Relaxed structures from a DFT study of Mo on Al's site in Ga3AlAs4 (P-43m)

They can include metastable forms and reference structures, such as a clean host or a free molecule. Learned potentials proposed many of the starting structures, and made any amorphous part.

A periodic cell (Al11As48Ga36Mo, atomic moments summing to 0.9 μB), relaxed in r2SCAN:
96
Lattice="5.6712 11.3425 5.6712 5.6712 5.6712 -11.3425 -5.6712 11.3425 -5.6712" pbc="T T T"
Ga 2.835 11.342 -14.175
Ga 0.019 14.167 -14.17
As 4.255 12.758 -12.756
As 1.42 15.595 -12.751
As 4.248 24.093 -12.755
Ga 2.826 8.513 -11.338
Al 0.003 11.343 -11.342
Ga 2.838 14.175 -11.337
Al -0.001 17.012 -11.344
Ga 2.836 19.844 -11.343
As 4.252 9.929 -9.925
As 1.413 12.76 -9.924
As -1.419 15.595 -9.931
As 4.257 15.596 -9.925
As 1.415 18.427 -9.927
As 7.081 18.429 -9.921
As 4.25 21.268 -9.927
Ga 5.653 8.506 -8.5
Ga -2.827 11.341 -8.508
Ga 2.831 11.341 -8.506
Ga 8.504 11.336 -8.507
Ga -0.003 14.18 -8.508
Ga 5.67 14.172 -8.507
Ga 2.837 17.012 -8.507
Ga 8.499 17.002 -8.512
Ga 5.664 19.85 -8.505
Ga 2.83 22.679 -8.505
As 4.246 7.085 -7.081
As 1.414 9.923 -7.089
As 7.084 9.917 -7.09
As -1.412 12.759 -7.088
As 4.251 12.754 -7.089
As 1.416 15.598 -7.089
As 7.076 15.593 -7.089
As 4.252 18.428 -7.087
As 1.412 21.265 -7.083
As 7.081 21.27 -7.091
As 4.255 24.096 -7.092
Al 0 5.663 -5.664
Ga -2.824 8.498 -5.669
Ga 2.828 8.505 -5.668
Al 0.001 11.34 -5.671
Al 5.665 11.335 -5.676
Ga -2.823 14.184 -5.668
Ga 2.833 14.175 -5.674
Ga 8.49 14.166 -5.671
Al 0.002 17.014 -5.671
Al 5.669 17.011 -5.67
Mo 11.336 17.018 -5.672
Ga 2.836 19.848 -5.67
As 1.416 7.08 -4.251
As -1.407 9.922 -4.252
As 4.252 9.923 -4.257
As 7.075 12.748 -4.251
As -4.259 12.755 -4.258
As 1.416 12.757 -4.254
As 4.253 15.592 -4.257
As 9.928 15.588 -4.257
As 1.42 18.428 -4.251
As 7.082 18.428 -4.252
As 4.259 21.266 -4.257
As -1.405 15.6 -4.248
Ga 0.017 2.841 -2.841
Ga 2.84 5.668 -2.834
Ga 0.002 8.501 -2.833
Ga 5.67 8.505 -2.838
Ga -2.829 11.336 -2.831
Ga 2.833 11.338 -2.835
Ga 0.008 14.178 -2.831
Ga 5.662 14.172 -2.834
Ga 2.841 17.009 -2.833
Ga 8.499 17.012 -2.83
Ga -0.015 19.835 -2.839
Ga 5.671 19.845 -2.835
As 1.421 4.257 -1.414
As 4.258 7.086 -1.416
As 1.416 9.922 -1.414
As -1.41 12.758 -1.415
As 4.25 12.752 -1.414
As 1.423 15.597 -1.411
As 7.08 15.591 -1.415
As 4.262 18.42 -1.414
As 1.411 21.264 -1.411
Al 0 5.668 0.001
Ga 2.836 8.502 0
Al 0.001 11.338 0.001
Al 5.671 11.341 0.004
Ga 2.835 14.17 0.006
Ga 8.507 14.176 -0.007
Al -0.002 17.009 0
As 1.416 7.084 1.417
As 4.254 9.921 1.413
As 7.094 12.756 1.414
As 4.25 15.591 1.422
As 1.419 18.421 1.413
As 4.254 12.759 4.254

A periodic cell (Al5As24Ga18Mo, charge +1, net moment 2 μB), relaxed in HSE06:
48
Lattice="-5.6712 -5.6712 5.6712 -5.6712 5.6712 5.6712 -5.6712 0 -11.3425" pbc="T T T"
As -7.086 1.423 -7.083
Ga -8.484 -2.811 -5.701
Al -5.669 0.003 -5.668
Ga -8.497 2.829 -5.644
As -7.084 -1.416 -4.257
As -9.921 1.41 -4.253
As -9.92 -4.233 -4.247
Ga -2.853 -0.022 -2.852
Ga -11.368 -2.809 -2.819
Ga -8.502 -0.007 -2.835
Ga -11.305 2.828 -2.824
Ga -5.669 2.829 -2.832
As -7.093 -4.253 -1.421
As -9.921 -1.416 -1.413
As -4.268 -1.416 -1.422
As -12.751 1.421 -1.419
As -7.089 1.414 -1.423
As -9.92 4.261 -1.408
Ga -8.507 -2.842 -0.002
Al -11.337 0.002 0.002
Al -5.679 0.003 -0.004
Ga -8.507 2.826 -0.002
As -9.923 -4.253 1.416
As -12.747 -1.417 1.419
As -7.093 -1.416 1.41
As -1.426 -1.426 1.424
As -9.924 1.414 1.418
As -4.264 1.422 1.418
As -7.094 4.261 1.406
Ga -5.647 -2.809 2.814
Ga -14.161 -0.023 2.847
Ga -8.512 -0.007 2.832
Ga -11.345 2.828 2.828
Ga -5.71 2.83 2.822
Ga -2.851 0.03 2.851
As -7.094 -4.235 4.244
As -9.93 -1.415 4.254
As -4.254 -1.406 4.254
As -7.093 1.41 4.251
As -4.258 4.256 4.254
Ga -8.521 2.826 5.639
Mo -5.679 -5.657 5.679
Ga -8.529 -2.812 5.696
Al -11.347 0.002 5.665
Al -5.673 0.009 5.671
As -7.092 -1.403 7.087
As -9.931 1.421 7.083
Ga -8.494 0.031 8.491

A periodic cell (Al5As24Ga18Mo, net moment 1 μB), relaxed in HSE06:
48
Lattice="-5.6712 -5.6712 5.6712 -5.6712 5.6712 5.6712 -5.6712 0 -11.3425" pbc="T T T"
As -7.072 1.419 -7.095
Ga -8.497 -2.815 -5.677
Al -5.66 0.006 -5.678
Ga -8.504 2.823 -5.678
As -9.924 -4.244 -4.259
As -7.076 -1.402 -4.261
As -9.923 1.412 -4.254
Ga -11.34 -2.817 -2.834
Ga -5.673 -2.832 -2.841
Ga -8.505 -0.001 -2.837
Ga -2.841 -0.009 -2.839
Ga -11.34 2.824 -2.833
As -7.094 -4.25 -1.422
As -9.926 -1.404 -1.406
As -4.255 -1.423 -1.416
As -12.762 1.416 -1.408
As -7.087 1.419 -1.421
As -9.924 4.252 -1.421
Ga -8.508 -2.834 -0.003
Al -11.347 0.005 0.009
Al -5.668 0.005 -0.01
Mo -0.007 0.006 0.005
Ga -8.507 2.837 -0.002
As -9.921 -4.251 1.417
As -12.759 -1.423 1.414
As -7.088 -1.406 1.403
As -9.925 1.42 1.418
As -4.254 1.418 1.407
As -7.091 4.253 1.419
Ga -11.342 -2.832 2.837
Ga -5.674 -2.817 2.83
Ga -14.174 -0.01 2.834
Ga -8.51 -0.002 2.833
Ga -2.839 0.014 2.839
Ga -5.674 2.827 2.833
As -7.091 -4.244 4.256
As -9.938 -1.401 4.257
As -4.253 -1.405 4.252
As -7.092 1.412 4.251
As -4.259 4.253 4.26
Ga -8.518 -2.816 5.671
Al -11.357 0.006 5.675
Al -5.673 0.004 5.672
Ga -8.514 2.82 5.673
As -7.093 -1.405 7.089
As -9.944 1.416 7.094
As -7.093 4.245 7.088
Ga -8.506 0.014 8.501

A periodic cell (Al5As24Ga18Mo, charge -2, net moment 1 μB), relaxed in HSE06:
48
Lattice="-5.6712 -5.6712 5.6712 -5.6712 5.6712 5.6712 -5.6712 0 -11.3425" pbc="T T T"
As -7.077 1.401 -7.118
Al -5.666 0 -5.695
Ga -8.508 2.826 -5.728
Ga -8.54 -2.86 -5.649
As -9.98 -4.328 -4.332
As -7.093 -1.394 -4.275
As -9.942 1.426 -4.273
Ga -11.307 -2.869 -2.888
Ga -8.524 0.011 -2.853
Ga -5.694 -2.82 -2.84
Ga -2.824 0.026 -2.823
Ga -11.388 2.825 -2.836
As -7.108 -4.257 -1.42
As -9.947 -1.401 -1.422
As -4.26 -1.428 -1.427
As -12.777 1.398 -1.406
As -7.087 1.418 -1.436
As -9.925 4.246 -1.434
Ga -8.514 -2.809 -0.012
Al -11.363 -0.005 0.008
Al -5.672 -0.002 -0.021
Ga -8.517 2.834 -0.01
As -9.922 -4.256 1.396
As -12.769 -1.435 1.412
As -7.084 -1.402 1.403
As -9.944 1.418 1.419
As -4.257 1.406 1.391
As -7.11 4.244 1.415
As -1.496 -1.433 1.461
Ga -11.336 -2.825 2.82
Ga -14.203 0.022 2.799
Ga -8.508 0.009 2.833
Ga -5.641 2.838 2.828
Ga -5.717 -2.867 2.864
Ga -2.878 -0.018 2.851
As -7.036 -4.333 4.305
As -9.937 -1.398 4.255
As -4.286 -1.434 4.272
As -7.093 1.427 4.254
Ga -8.483 -2.865 5.62
Al -11.37 -0.005 5.676
Al -5.684 -0.017 5.663
Ga -8.539 2.812 5.703
Mo -5.697 5.532 5.685
As -7.074 -1.44 7.052
As -9.96 1.39 7.103
Ga -8.486 -0.029 8.475
As -9.896 -1.394 9.89

A periodic cell (Al5As24Ga18Mo, charge +3), relaxed in HSE06 with forces of up to 0.17 eV/Å left:
48
Lattice="-5.6712 -5.6712 5.6712 -5.6712 5.6712 5.6712 -5.6712 0 -11.3425" pbc="T T T"
Ga -8.539 0.081 -8.472
As -9.911 -1.41 -7.099
As -7.083 1.43 -7.07
Mo -11.345 -5.638 -5.666
Ga -8.461 -2.797 -5.723
Al -5.677 -0.001 -5.644
Ga -8.475 2.811 -5.595
As -9.953 -4.265 -4.272
As -9.921 1.396 -4.258
As -12.695 4.304 -4.299
As -7.087 -1.43 -4.241
Ga -2.891 -0.055 -2.873
Ga -11.396 -2.791 -2.801
Ga -8.494 -0.015 -2.827
Ga -11.242 2.805 -2.794
Ga -5.683 2.82 -2.829
As -7.086 -4.244 -1.429
As -9.903 -1.434 -1.422
As -4.283 -1.406 -1.407
As -12.746 1.427 -1.423
As -7.095 1.412 -1.419
As -9.921 4.28 -1.395
Ga -8.508 -2.862 -0.001
Al -11.311 -0.001 -0.016
Al -5.706 -0.005 0.011
Ga -8.505 2.815 -0.001
As -9.93 -4.244 1.425
As -12.73 -1.403 1.405
As -7.113 -1.435 1.422
As -9.918 1.411 1.415
As -4.276 1.426 1.418
As -7.095 4.281 1.394
Ga -5.62 -2.793 2.798
Ga -8.524 -0.015 2.826
Ga -11.335 2.817 2.821
Ga -5.769 2.807 2.788
Ga -14.128 -0.054 2.867
As -9.932 -1.428 4.241
As -7.064 -4.273 4.279
As -7.09 1.396 4.253
As -4.329 4.312 4.304
Al -11.339 0.002 5.644
Ga -8.539 2.806 5.59
Ga -8.557 -2.796 5.72
Al -5.668 0.004 5.666
As -7.101 -1.402 7.091
As -9.931 1.427 7.076
Ga -8.471 0.079 8.465

A periodic cell (Al5As24Ga18Mo, charge -3), relaxed in HSE06 with forces of up to 0.14 eV/Å left:
48
Lattice="-5.6712 -5.6712 5.6712 -5.6712 5.6712 5.6712 -5.6712 0 -11.3425" pbc="T T T"
As -9.956 -1.439 -7.055
As -7.057 1.41 -7.12
Al -5.646 0.022 -5.681
Ga -8.487 2.843 -5.736
Ga -8.547 -2.855 -5.613
Mo -11.381 5.445 -5.624
As -9.997 -4.379 -4.371
As -7.086 -1.353 -4.265
As -9.935 1.455 -4.272
Ga -11.269 -2.883 -2.908
Ga -14.131 -0.019 -2.873
Ga -5.691 -2.784 -2.836
Ga -8.52 0.043 -2.842
Ga -2.807 0.043 -2.801
Ga -11.389 2.84 -2.818
As -15.541 -1.363 -1.451
As -7.107 -4.233 -1.418
As -9.947 -1.374 -1.419
As -4.258 -1.413 -1.411
As -12.781 1.416 -1.39
As -7.072 1.442 -1.434
As -9.916 4.264 -1.43
Ga -8.502 -2.759 -0.01
Al -11.354 0.015 0.013
Al -5.666 0.019 -0.015
Ga -8.509 2.852 -0.003
As -9.895 -4.23 1.404
As -12.754 -1.42 1.413
As -7.069 -1.371 1.409
As -9.942 1.439 1.428
As -4.246 1.43 1.39
As -7.104 4.263 1.423
As -1.534 -1.435 1.506
Ga -11.318 -2.793 2.827
Ga -14.198 0.037 2.793
Ga -8.496 0.041 2.833
Ga -5.617 2.865 2.834
Ga -5.733 -2.874 2.89
Ga -2.891 0.009 2.872
As -6.984 -4.382 4.349
As -9.919 -1.367 4.261
As -7.078 1.452 4.265
Ga -8.449 -2.869 5.599
Al -11.366 0.014 5.677
Al -5.673 -0.014 5.671
Ga -8.547 2.818 5.715
As -7.051 -1.45 7.046
As -9.96 1.396 7.122

A periodic cell (Al5As24Ga18Mo, charge +2, net moment 1 μB), relaxed in HSE06 with forces of up to 0.11 eV/Å left:
48
Lattice="-5.6712 -5.6712 5.6712 -5.6712 5.6712 5.6712 -5.6712 0 -11.3425" pbc="T T T"
As -9.912 -1.411 -7.099
As -7.082 1.424 -7.076
Ga -8.467 -2.807 -5.716
Al -5.669 0.002 -5.654
Ga -8.483 2.822 -5.618
As -9.952 -4.231 -4.267
As -7.089 -1.419 -4.253
As -9.917 1.401 -4.256
As -12.711 4.236 -4.284
Ga -2.869 -0.044 -2.859
Ga -11.379 -2.8 -2.805
Ga -8.494 -0.008 -2.828
Ga -11.274 2.818 -2.814
Ga -5.672 2.828 -2.829
As -7.095 -4.246 -1.43
As -9.915 -1.42 -1.416
As -4.282 -1.411 -1.414
As -12.743 1.419 -1.421
As -7.089 1.419 -1.422
As -9.92 4.269 -1.401
Ga -8.507 -2.846 -0.002
Al -11.321 0.003 -0.004
Al -5.694 0.004 0.001
Ga -8.507 2.827 -0.003
As -9.92 -4.246 1.425
As -12.733 -1.411 1.411
As -7.098 -1.42 1.415
As -9.923 1.419 1.417
As -4.276 1.423 1.421
As -7.095 4.271 1.397
Ga -5.635 -2.8 2.801
Ga -8.521 -0.009 2.824
Ga -11.344 2.827 2.823
Ga -5.741 2.823 2.811
Ga -14.148 -0.044 2.853
Ga -2.852 0.054 2.851
As -7.061 -4.233 4.266
As -9.927 -1.419 4.251
As -7.095 1.401 4.251
As -4.32 4.249 4.295
Ga -8.534 2.816 5.614
Mo -5.681 -5.645 5.681
Ga -8.548 -2.808 5.711
Al -11.347 0.003 5.652
Al -5.67 0.008 5.668
As -7.101 -1.406 7.095
As -9.934 1.418 7.079
Ga -8.488 0.053 8.487

A periodic cell (Al5As24Ga18Mo, charge -1, net moment 2 μB), relaxed in HSE06:
48
Lattice="-5.6712 -5.6712 5.6712 -5.6712 5.6712 5.6712 -5.6712 0 -11.3425" pbc="T T T"
As -7.063 1.413 -7.105
Ga -8.509 -2.834 -5.663
Al -5.653 0.013 -5.68
Ga -8.495 2.84 -5.715
Mo -11.363 5.565 -5.646
As -9.929 -4.287 -4.302
As -7.083 -1.388 -4.269
As -9.929 1.441 -4.267
Ga -11.311 -2.852 -2.872
Ga -5.681 -2.815 -2.841
Ga -8.514 0.02 -2.848
Ga -2.83 0.006 -2.824
Ga -11.374 2.839 -2.834
As -15.533 -1.371 -1.461
As -7.097 -4.243 -1.422
As -9.932 -1.4 -1.421
As -4.258 -1.42 -1.413
As -12.759 1.408 -1.405
As -7.084 1.428 -1.425
As -9.924 4.256 -1.427
Ga -8.505 -2.809 -0.004
Al -11.345 0.003 0.008
Al -5.671 0.008 -0.007
Ga -8.509 2.844 -0.004
As -9.913 -4.241 1.416
As -12.757 -1.425 1.413
As -7.08 -1.4 1.416
As -9.93 1.427 1.421
As -4.257 1.418 1.406
As -7.096 4.252 1.421
As -1.516 -1.416 1.49
Ga -11.332 -2.818 2.835
Ga -14.181 0.005 2.818
Ga -8.5 0.018 2.841
Ga -5.637 2.856 2.84
Ga -5.694 -2.85 2.861
Ga -2.884 0.009 2.877
As -7.066 -4.292 4.287
As -9.927 -1.393 4.263
As -4.281 -1.417 4.281
As -7.083 1.441 4.259
Ga -8.495 -2.843 5.65
Al -11.362 0.005 5.676
Al -5.675 0.006 5.672
Ga -8.532 2.824 5.702
As -7.065 -1.421 7.061
As -9.954 1.401 7.102
Ga -8.464 0.001 8.465

A periodic cell (Al5As24Ga18Mo, charge -1), relaxed in HSE06:
48
Lattice="-5.6712 -5.6712 5.6712 -5.6712 5.6712 5.6712 -5.6712 0 -11.3425" pbc="T T T"
As -7.082 1.419 -7.102
Ga -8.512 -2.832 -5.661
Al -5.665 0.006 -5.693
Ga -8.509 2.834 -5.698
As -9.943 -4.264 -4.27
As -7.074 -1.403 -4.266
As -9.923 1.418 -4.255
As -4.256 1.416 -4.267
Ga -11.323 -2.829 -2.843
Ga -5.675 -2.829 -2.833
Ga -8.505 0.003 -2.843
Ga -2.83 0.02 -2.834
Ga -11.362 2.834 -2.841
As -7.088 -4.255 -1.41
As -9.928 -1.396 -1.404
As -4.249 -1.419 -1.423
As -12.761 1.415 -1.409
As -7.084 1.421 -1.421
As -9.92 4.252 -1.426
Ga -8.508 -2.828 -0.004
Al -11.354 0.005 0.013
Al -5.662 0.004 -0.012
Ga -8.507 2.842 -0.002
As -12.765 -1.421 1.421
As -7.088 -1.399 1.402
As -1.416 -1.41 1.411
As -9.928 1.422 1.418
As -4.255 1.415 1.409
As -7.093 4.253 1.421
Ga -11.338 -2.829 2.829
Ga -5.692 -2.83 2.842
Ga -14.184 0.019 2.828
Ga -8.509 0.004 2.84
Ga -2.841 -0.016 2.835
Ga -5.654 2.835 2.839
As -7.077 -4.263 4.269
As -9.94 -1.401 4.262
As -4.264 -1.413 4.262
As -7.093 1.418 4.254
Ga -8.504 -2.831 5.657
Al -11.351 0.008 5.689
Al -5.673 0.006 5.672
Ga -8.509 2.832 5.694
Mo -5.675 5.664 5.671
As -7.081 -1.412 7.081
As -9.934 1.419 7.101
Ga -8.505 -0.015 8.506
As -9.933 -1.406 9.934

A periodic cell (Al5As24Ga18Mo, charge -2, net moment 3 μB), relaxed in HSE06:
48
Lattice="-5.6712 -5.6712 5.6712 -5.6712 5.6712 5.6712 -5.6712 0 -11.3425" pbc="T T T"
As -7.104 1.393 -7.126
Al -5.689 0.003 -5.716
Ga -8.526 2.847 -5.736
Ga -8.53 -2.886 -5.64
As -7.09 -1.402 -4.279
As -9.945 1.428 -4.278
As -9.883 -4.351 -4.234
Ga -11.3 -2.894 -2.875
Ga -14.143 -0.053 -2.864
Ga -8.526 0.01 -2.865
Ga -2.884 -0.006 -2.896
Ga -5.689 -2.821 -2.835
Ga -11.399 2.829 -2.844
As -7.072 -4.241 -1.379
As -9.943 -1.401 -1.427
As -4.255 -1.427 -1.425
As -12.769 1.38 -1.405
As -7.093 1.418 -1.439
As -9.935 4.233 -1.428
Ga -8.514 -2.802 -0.009
Al -11.358 -0.012 0.013
Al -5.675 0.001 -0.026
Mo -0.043 0 -0.004
Ga -8.516 2.829 -0.008
As -9.961 -4.242 1.36
As -12.774 -1.436 1.414
As -7.089 -1.39 1.404
As -9.943 1.419 1.421
As -4.261 1.395 1.394
As -7.095 4.231 1.414
As -1.465 -1.398 1.457
Ga -5.717 -2.877 2.838
Ga -11.342 -2.827 2.819
Ga -8.507 0.015 2.844
Ga -5.625 2.847 2.846
Ga -14.148 -0.006 2.871
Ga -2.889 -0.047 2.85
As -7.15 -4.317 4.178
As -4.293 -1.462 4.278
As -9.944 -1.398 4.258
As -7.086 1.428 4.261
Ga -8.5 -2.877 5.616
Al -11.349 0.002 5.699
Al -5.682 -0.026 5.665
Ga -8.512 2.837 5.715
As -7.065 -1.466 7.049
As -9.928 1.386 7.107
As -9.912 -1.354 9.907

A periodic cell (Al5As24Ga18Mo, charge -2, net moment 5 μB), relaxed in HSE06:
48
Lattice="-5.6712 -5.6712 5.6712 -5.6712 5.6712 5.6712 -5.6712 0 -11.3425" pbc="T T T"
As -7.075 1.367 -7.135
Al -5.66 0 -5.712
Ga -8.507 2.796 -5.738
Ga -8.521 -2.844 -5.64
As -7.067 -1.388 -4.272
As -9.937 1.413 -4.268
As -9.879 -4.225 -4.205
Ga -11.315 -2.846 -2.85
Ga -8.521 0.001 -2.854
Ga -2.851 0.023 -2.864
Ga -5.682 -2.818 -2.828
Ga -14.179 -0.07 -2.831
Ga -11.404 2.792 -2.831
As -7.084 -4.24 -1.387
As -9.952 -1.38 -1.401
As -4.236 -1.433 -1.424
As -12.789 1.372 -1.38
As -7.092 1.427 -1.443
As -9.935 4.227 -1.445
Al -5.67 -0.003 -0.051
Ga -8.516 -2.795 -0.01
Al -11.366 -0.003 0.034
Mo -0.023 0.003 -0.003
Ga -8.517 2.835 -0.01
As -9.947 -4.238 1.372
As -12.797 -1.434 1.405
As -7.083 -1.378 1.384
As -9.94 1.427 1.424
As -4.247 1.372 1.364
As -7.096 4.225 1.426
Ga -11.352 -2.817 2.809
Ga -5.714 -2.843 2.829
Ga -2.855 -0.069 2.813
Ga -14.178 0.024 2.844
Ga -8.513 0.004 2.837
Ga -5.626 2.796 2.817
As -7.153 -4.22 4.182
As -4.23 4.19 4.211
As -9.965 -1.39 4.255
As -4.281 -1.442 4.264
As -7.094 1.412 4.252
Ga -8.511 -2.845 5.623
Al -11.373 -0.002 5.696
Al -5.681 -0.024 5.664
Ga -8.528 2.795 5.716
As -7.079 -1.443 7.062
As -9.958 1.367 7.118
As -7.139 4.179 7.122

A periodic cell (Al5As24Ga18Mo, charge +2, net moment 1 μB), relaxed in DD-RSH-CAM:
48
Lattice="-5.6712 -5.6712 5.6712 -5.6712 5.6712 5.6712 -5.6712 0 -11.3425" pbc="T T T"
As -9.916 -1.411 -7.093
As -7.079 1.418 -7.077
Ga -8.467 -2.81 -5.713
Al -5.67 0.003 -5.655
Ga -8.481 2.823 -5.624
As -9.955 -4.233 -4.265
As -7.086 -1.417 -4.255
As -9.919 1.401 -4.262
As -12.707 4.238 -4.281
Ga -14.158 0.047 -2.854
Ga -2.87 -0.04 -2.858
Ga -11.378 -2.799 -2.804
Ga -8.494 -0.007 -2.828
Ga -11.276 2.816 -2.812
Ga -5.672 2.829 -2.831
As -7.091 -4.249 -1.426
As -9.916 -1.416 -1.413
As -4.283 -1.408 -1.41
As -12.741 1.414 -1.418
As -7.087 1.418 -1.419
As -9.923 4.274 -1.4
Ga -8.507 -2.846 -0.002
Al -11.32 0.004 -0.003
Al -5.694 0.005 0.001
Ga -8.507 2.829 -0.003
As -9.924 -4.248 1.421
As -12.731 -1.407 1.407
As -7.096 -1.416 1.412
As -9.926 1.418 1.415
As -4.277 1.418 1.418
As -7.093 4.276 1.396
Ga -5.635 -2.8 2.8
Ga -8.522 -0.008 2.825
Ga -2.854 0.049 2.85
Ga -11.343 2.828 2.824
Ga -5.74 2.822 2.809
Ga -14.148 -0.041 2.852
As -7.058 -4.234 4.264
As -9.93 -1.416 4.253
As -7.093 1.401 4.257
As -4.324 4.251 4.292
Ga -8.536 2.817 5.619
Mo -5.681 -5.643 5.681
Ga -8.547 -2.811 5.708
Al -11.346 0.003 5.652
Al -5.67 0.008 5.668
As -7.097 -1.406 7.09
As -9.937 1.412 7.081

A periodic cell (Al5As24Ga18Mo, charge +1, net moment 2 μB), relaxed in DD-RSH-CAM:
48
Lattice="-5.6712 -5.6712 5.6712 -5.6712 5.6712 5.6712 -5.6712 0 -11.3425" pbc="T T T"
As -7.083 1.42 -7.08
Ga -8.484 -2.812 -5.701
Al -5.669 0.003 -5.667
Ga -8.497 2.829 -5.645
As -7.081 -1.413 -4.259
As -9.924 1.408 -4.256
As -4.254 1.416 -4.258
As -9.92 -4.234 -4.247
Ga -2.854 -0.023 -2.852
Ga -11.368 -2.809 -2.819
Ga -8.502 -0.007 -2.835
Ga -11.305 2.827 -2.823
Ga -5.67 2.829 -2.832
As -7.09 -4.255 -1.418
As -9.923 -1.413 -1.41
As -4.27 -1.413 -1.419
As -12.749 1.417 -1.416
As -7.086 1.412 -1.42
As -9.923 4.264 -1.406
Ga -8.507 -2.843 -0.003
Al -11.336 0.003 0.002
Al -5.679 0.003 -0.003
Ga -8.506 2.827 -0.003
As -12.744 -1.414 1.415
As -7.091 -1.413 1.407
As -1.426 -1.426 1.423
As -9.926 1.412 1.415
As -4.267 1.419 1.415
As -7.091 4.264 1.403
Ga -5.648 -2.809 2.814
Ga -14.161 -0.024 2.847
Ga -8.512 -0.007 2.832
Ga -11.344 2.828 2.828
Ga -5.709 2.83 2.822
Ga -2.851 0.029 2.851
As -7.093 -4.236 4.244
As -9.933 -1.412 4.256
As -4.257 -1.404 4.257
As -7.09 1.408 4.253
As -4.259 4.257 4.255
Ga -8.521 2.825 5.639
Mo -5.679 -5.656 5.68
Ga -8.529 -2.813 5.695
Al -11.347 0.003 5.664
Al -5.673 0.009 5.671
As -7.089 -1.401 7.085
As -9.934 1.417 7.081
Ga -8.495 0.03 8.491

A periodic cell (Al5As24Ga18Mo, net moment 1 μB), relaxed in DD-RSH-CAM:
48
Lattice="-5.6712 -5.6712 5.6712 -5.6712 5.6712 5.6712 -5.6712 0 -11.3425" pbc="T T T"
As -7.07 1.415 -7.09
Ga -8.494 -2.815 -5.683
Al -5.664 0.006 -5.673
Ga -8.502 2.82 -5.673
As -9.923 -4.247 -4.255
As -7.078 -1.4 -4.262
As -9.923 1.403 -4.257
Ga -11.344 -2.814 -2.829
Ga -5.674 -2.831 -2.844
Ga -8.498 0.004 -2.832
Ga -2.849 -0.017 -2.844
Ga -11.327 2.822 -2.831
As -7.09 -4.25 -1.42
As -9.924 -1.399 -1.405
As -4.266 -1.419 -1.412
As -12.755 1.415 -1.409
As -7.077 1.418 -1.412
As -9.926 4.262 -1.411
Ga -8.508 -2.832 -0.004
Al -11.347 0.003 0.004
Al -5.669 0.003 -0.002
Mo -0.007 0.007 0.006
Ga -8.507 2.838 -0.003
As -9.925 -4.25 1.414
As -12.749 -1.422 1.41
As -7.09 -1.402 1.403
As -9.934 1.419 1.409
As -4.259 1.417 1.409
As -7.089 4.261 1.409
Ga -11.34 -2.831 2.839
Ga -5.67 -2.815 2.826
Ga -14.165 -0.018 2.838
Ga -8.516 0.003 2.828
Ga -2.841 0.015 2.841
Ga -5.686 2.826 2.83
As -7.092 -4.247 4.253
As -9.937 -1.397 4.258
As -4.256 -1.401 4.256
As -7.09 1.403 4.254
As -4.262 4.252 4.26
Ga -8.521 -2.815 5.675
Al -11.354 0.006 5.671
Al -5.674 0.004 5.672
Ga -8.517 2.815 5.667
As -7.089 -1.401 7.087
As -9.946 1.412 7.09
As -7.091 4.241 7.089
Ga -8.503 0.017 8.498

A periodic cell (Al5As24Ga18Mo, charge -1), relaxed in DD-RSH-CAM:
48
Lattice="-5.6712 -5.6712 5.6712 -5.6712 5.6712 5.6712 -5.6712 0 -11.3425" pbc="T T T"
As -7.083 1.398 -7.105
Ga -8.52 -2.842 -5.669
Al -5.67 -0.01 -5.697
Ga -8.518 2.818 -5.709
As -9.949 -4.275 -4.279
As -7.084 -1.41 -4.274
As -9.937 1.407 -4.267
As -4.266 1.403 -4.276
Ga -11.336 -2.842 -2.853
Ga -5.685 -2.841 -2.842
Ga -8.521 -0.011 -2.849
Ga -2.84 0.007 -2.841
Ga -11.373 2.818 -2.843
Ga -5.677 2.83 -2.848
As -9.946 -1.409 -1.409
As -4.259 -1.433 -1.428
As -12.771 1.396 -1.41
As -7.092 1.405 -1.429
As -9.929 4.241 -1.432
Ga -8.517 -2.839 -0.011
Al -11.366 -0.009 0.01
Al -5.67 -0.009 -0.024
Ga -8.515 2.829 -0.009
As -12.775 -1.435 1.412
As -7.089 -1.41 1.392
As -9.939 1.405 1.411
As -4.264 1.396 1.395
As -7.101 4.242 1.414
Ga -5.695 -2.84 2.833
Ga -14.192 0.008 2.821
Ga -8.512 -0.01 2.832
Ga -2.849 -0.026 2.829
Ga -5.66 2.821 2.829
As -7.084 -4.274 4.258
As -9.946 -1.41 4.255
As -4.272 -1.42 4.257
As -12.766 1.403 4.258
As -7.095 1.407 4.251
As -4.272 4.256 4.255
Ga -8.512 -2.844 5.648
Al -11.362 -0.009 5.679
Al -5.681 -0.008 5.664
Ga -8.518 2.816 5.689
Mo -5.688 5.655 5.667
As -7.09 -1.42 7.069
As -9.949 1.397 7.09
As -7.098 4.246 7.078
Ga -8.514 -0.026 8.497

A periodic cell (Al5As24Ga18Mo, charge -2, net moment 1 μB), relaxed in DD-RSH-CAM:
48
Lattice="-5.6712 -5.6712 5.6712 -5.6712 5.6712 5.6712 -5.6712 0 -11.3425" pbc="T T T"
As -7.073 1.398 -7.116
Al -5.664 -0.001 -5.695
Ga -8.508 2.825 -5.729
Ga -8.539 -2.86 -5.649
As -9.979 -4.328 -4.331
As -7.091 -1.392 -4.278
As -9.945 1.425 -4.276
Ga -11.307 -2.869 -2.887
Ga -8.526 0.011 -2.854
Ga -5.695 -2.82 -2.841
Ga -2.826 0.027 -2.824
Ga -11.388 2.825 -2.835
As -7.105 -4.26 -1.417
As -9.951 -1.399 -1.42
As -4.262 -1.427 -1.425
As -12.775 1.395 -1.403
As -7.085 1.416 -1.434
As -9.927 4.249 -1.434
Ga -8.514 -2.808 -0.013
Al -11.363 -0.006 0.009
Al -5.672 -0.003 -0.022
Ga -8.518 2.834 -0.01
As -9.924 -4.258 1.392
As -12.768 -1.434 1.41
As -7.08 -1.4 1.4
As -9.946 1.415 1.417
As -4.26 1.404 1.388
As -7.109 4.246 1.415
As -1.495 -1.433 1.459
Ga -11.335 -2.825 2.821
Ga -14.202 0.022 2.8
Ga -8.506 0.009 2.833
Ga -5.64 2.838 2.828
Ga -5.717 -2.866 2.864
Ga -2.878 -0.017 2.85
As -7.036 -4.332 4.304
As -9.938 -1.395 4.258
As -4.288 -1.431 4.273
As -7.09 1.426 4.257
Ga -8.484 -2.866 5.619
Al -11.371 -0.006 5.676
Al -5.684 -0.016 5.663
Ga -8.541 2.811 5.703
Mo -5.699 5.535 5.687
As -7.072 -1.438 7.05
As -9.964 1.386 7.102
Ga -8.486 -0.029 8.476
As -9.899 -1.392 9.894
